Simulation summary

gaseous InCl2(OPh) (name: dichloro(phenoxo)indium) was studied in B2GP-PLYP-D3(BJ)//ωB97X-D3(BJ) (remark: not checked against measurements), where its vertical ionization energy equals 8.52 eV, its first adiabatic ionization energy equals 8.02 eV, its vertical electron affinity EA_v equals 1.13 eV, its adiabatic electron affinity equals 2.50 eV and its vertical electron detachment energy of the anion equals 3.48 eV. Within ωB97M-V//ωB97X-D3(BJ), gaseous InH(NEtMe) (name: (ethylmethylamido)hydridoindium) (remark: not checked against measurements) is found to have a vertical ionization energy of 7.44 eV, a first adiabatic ionization energy of 6.21 eV, a vertical electron affinity EA_v of 1.10 eV, an adiabatic electron affinity of 1.65 eV and a vertical electron detachment energy of the anion of 1.98 eV. gaseous TiCl(OH)2 (name: chlorodihydroxotitanium) was studied in PBE0-D3(BJ)//ωB97X-D3(BJ) (remark: not checked against measurements), where its vertical ionization energy equals 8.27 eV, its first adiabatic ionization energy equals 7.94 eV and its vertical electron affinity EA_v equals 0.25 eV. gaseous B(CH2Ph)Cl2 (name: (benzyl)dichloroborane) was studied in B2GP-PLYP-D3(BJ)//ωB97X-D3(BJ), where its vertical ionization energy equals 8.96 eV and its first adiabatic ionization energy equals 8.71 eV. gaseous BF2(NH2) (name: aminodifluoroborane) was studied in PBE0-D3(BJ)//ωB97X-D3(BJ), where its vertical ionization energy equals 11.40 eV. Within PBE0-D3(BJ)//ωB97X-D3(BJ), gaseous As(NH2)3 (name: triaminoarsine) (remark: not checked against measurements) is found to have a vertical ionization energy of 8.69 eV and a first adiabatic ionization energy of 7.92 eV. gaseous PbF2 (name: lead difluoride) was studied in ωB97M-V//ωB97X-D3(BJ) (remark: not checked against measurements), where its vertical ionization energy equals 11.65 eV, its first adiabatic ionization energy equals 11.43 eV, its vertical electron affinity EA_v equals 1.11 eV, its adiabatic electron affinity equals 1.27 eV and its vertical electron detachment energy of the anion equals 1.43 eV. Within r²SCAN-D4//ωB97X-D3(BJ), gaseous CrO2Br2 (name: dibromodioxochromium) (remark: not checked against measurements; the double hybrid and the other functionals disagree) is found to have a vertical ionization energy of 10.79 eV, an adiabatic ionization energy (rearranged cation) of 11.11 eV, a vertical electron affinity EA_v of 3.02 eV, an adiabatic electron affinity of 3.54 eV and a vertical electron detachment energy of the anion of 3.76 eV. Within ωB97M-V//ωB97X-D3(BJ), gaseous P(CF3) (name: (trifluoromethyl)phosphorus) (remark: not checked against measurements) is found to have a vertical ionization energy of 10.44 eV, an adiabatic ionization energy (rearranged cation) of 7.97 eV, a vertical electron affinity EA_v of 1.69 eV, an adiabatic electron affinity of 1.88 eV and a vertical electron detachment energy of the anion of 2.00 eV. Within B2GP-PLYP-D3(BJ)//ωB97X-D3(BJ), gaseous SrF (name: strontium monofluoride) (remark: not checked against measurements) is found to have a vertical ionization energy of 5.50 eV, a first adiabatic ionization energy of 5.42 eV, a vertical electron affinity EA_v of 0.88 eV, an adiabatic electron affinity of 0.88 eV and a vertical electron detachment energy of the anion of 0.93 eV. gaseous RuEt(CO) (name: carbonyl(ethyl)ruthenium) was studied in ωB97M-V//ωB97X-D3(BJ) (remark: not checked against measurements), where its vertical ionization energy equals 7.26 eV. gaseous SiH2Br2 (name: dibromosilane) was studied in PBE0-D3(BJ)//ωB97X-D3(BJ) (remark: an electronic state is unsure), where its vertical ionization energy equals 10.50 eV. Within ωB97M-V//ωB97X-D3(BJ), gaseous Ni(PF3)2 (name: bis(trifluorophosphine)nickel) (remark: not checked against measurements; the double hybrid and the other functionals disagree) is found to have a vertical ionization energy of 8.10 eV, a first adiabatic ionization energy of 7.18 eV, an adiabatic electron affinity of 0.83 eV and a vertical electron detachment energy of the anion of 1.07 eV. gaseous TaF3(NH2) (name: amidotrifluorotantalum) was studied in B2GP-PLYP-D3(BJ)//ωB97X-D3(BJ) (remark: not checked against measurements), where its vertical ionization energy equals 7.84 eV, its first adiabatic ionization energy equals 6.72 eV, its vertical electron affinity EA_v equals 0.40 eV, its adiabatic electron affinity equals 1.46 eV and its vertical electron detachment energy of the anion equals 1.84 eV. Within CCSD(T)//ωB97X-D3(BJ), gaseous CHBrI2 (name: bromodiiodomethane) is found to have a vertical ionization energy of 9.32 eV. Within CCSD(T)//ωB97X-D3(BJ), gaseous Sc(OMe)2 (name: dimethoxoscandium) (remark: not checked against measurements) is found to have a vertical ionization energy of 5.85 eV, a first adiabatic ionization energy of 5.75 eV, a vertical electron affinity EA_v of 0.75 eV, an adiabatic electron affinity of 0.82 eV and a vertical electron detachment energy of the anion of 0.83 eV. Within PBE0-D3(BJ)//ωB97X-D3(BJ), gaseous TaO(NH2) (name: amidooxotantalum) (remark: not checked against measurements) is found to have a vertical ionization energy of 7.22 eV, a first adiabatic ionization energy of 7.11 eV, a vertical electron affinity EA_v of 0.83 eV, an adiabatic electron affinity of 0.95 eV and a vertical electron detachment energy of the anion of 1.24 eV. gaseous Ir(CO)3(NO) (name: tricarbonyl(nitrosyl)iridium) was studied in ωB97M-V//ωB97X-D3(BJ) (remark: not checked against measurements), where its vertical ionization energy equals 8.84 eV, its vertical electron affinity EA_v equals 0.48 eV and its adiabatic electron affinity equals 1.46 eV. gaseous GaMe(NCO) (name: (isocyanato)(methyl)gallium) was studied in r²SCAN-D4//ωB97X-D3(BJ) (remark: not checked against measurements), where its vertical ionization energy equals 8.02 eV, its first adiabatic ionization energy equals 7.05 eV, its vertical electron affinity EA_v equals 1.32 eV, its adiabatic electron affinity equals 1.80 eV and its vertical electron detachment energy of the anion equals 2.17 eV. gaseous B(OiPr) (name: isopropoxoboron) was studied in r²SCAN-D4//ωB97X-D3(BJ) (remark: not checked against measurements), where its vertical ionization energy equals 8.59 eV and its first adiabatic ionization energy equals 8.24 eV. Within PBE0-D3(BJ)//ωB97X-D3(BJ), gaseous HfCl3 (name: hafnium trichloride) (remark: not checked against measurements) is found to have a vertical ionization energy of 8.06 eV, a first adiabatic ionization energy of 7.75 eV, a vertical electron affinity EA_v of 1.19 eV, an adiabatic electron affinity of 1.20 eV and a vertical electron detachment energy of the anion of 1.32 eV. Within CCSD(T)//ωB97X-D3(BJ), gaseous P(OMe) (name: methoxophosphorus) (remark: not checked against measurements) is found to have a vertical ionization energy of 8.23 eV, a first adiabatic ionization energy of 7.92 eV, a vertical electron affinity EA_v of 0.53 eV, an adiabatic electron affinity of 0.66 eV and a vertical electron detachment energy of the anion of 0.74 eV. Within B2GP-PLYP-D3(BJ)//ωB97X-D3(BJ), gaseous NiOCl (name: chlorooxonickel) (remark: not checked against measurements) is found to have a vertical ionization energy of 10.60 eV, a vertical electron affinity EA_v of 3.69 eV, an adiabatic electron affinity of 3.67 eV and a vertical electron detachment energy of the anion of 3.73 eV. Within r²SCAN-D4//ωB97X-D3(BJ), gaseous [LiF]2 (name: lithium fluoride dimer) (remark: not checked against measurements) is found to have a vertical ionization energy of 11.34 eV and a first adiabatic ionization energy of 9.92 eV. Within B2GP-PLYP-D3(BJ)//ωB97X-D3(BJ), gaseous W(NH2)3 (name: triamidotungsten) (remark: not checked against measurements) is found to have a vertical ionization energy of 7.28 eV. Within B2GP-PLYP-D3(BJ)//ωB97X-D3(BJ), gaseous Mo(MeCp)(CO)2 (name: dicarbonyl(methylcyclopentadienyl)molybdenum) is found to have a vertical ionization energy of 7.13 eV. gaseous Ru(OH)4 (name: tetrahydroxoruthenium) was studied in CCSD(T)//ωB97X-D3(BJ) (remark: not checked against measurements), where its vertical ionization energy equals 9.06 eV, its first adiabatic ionization energy equals 8.69 eV, its vertical electron affinity EA_v equals 0.43 eV, its adiabatic electron affinity equals 2.69 eV and its vertical electron detachment energy of the anion equals 3.16 eV. Within PBE0-D3(BJ)//ωB97X-D3(BJ), gaseous Mo(C6H6)(CO)2 (name: (benzene)dicarbonylmolybdenum) (remark: not checked against measurements) is found to have a vertical ionization energy of 7.06 eV, a first adiabatic ionization energy of 6.86 eV, a vertical electron affinity EA_v of 0.99 eV, an adiabatic electron affinity of 1.23 eV and a vertical electron detachment energy of the anion of 1.43 eV. gaseous SeMe(NHMe) (name: methyl(methylamido)selenium) was studied in CCSD(T)//ωB97X-D3(BJ) (remark: not checked against measurements), where its vertical ionization energy equals 8.54 eV and its first adiabatic ionization energy equals 7.61 eV. Within r²SCAN-D4//ωB97X-D3(BJ), gaseous Hf(GeH3)Cl3 (name: trichloro(germyl)hafnium) (remark: not checked against measurements) is found to have a vertical ionization energy of 9.52 eV, a first adiabatic ionization energy of 8.83 eV, a vertical electron affinity EA_v of 0.99 eV, an adiabatic electron affinity of 1.38 eV and a vertical electron detachment energy of the anion of 2.13 eV. Within ωB97M-V//ωB97X-D3(BJ), gaseous Zn(MeCp) (name: (methylcyclopentadienyl)zinc) (remark: not checked against measurements) is found to have a vertical ionization energy of 7.69 eV, a first adiabatic ionization energy of 7.34 eV, a vertical electron affinity EA_v of 1.20 eV, an adiabatic EA with rearrangement of the anion of 1.80 eV and a vertical detachment energy (VDE) of the structurally rearranged anion of 2.75 eV. gaseous AlCl2(SH) (name: dichloro(sulfanyl)aluminium) was studied in r²SCAN-D4//ωB97X-D3(BJ) (remark: not checked against measurements), where its vertical ionization energy equals 10.39 eV, its first adiabatic ionization energy equals 9.94 eV, its adiabatic electron affinity equals 1.25 eV and its vertical electron detachment energy of the anion equals 2.38 eV.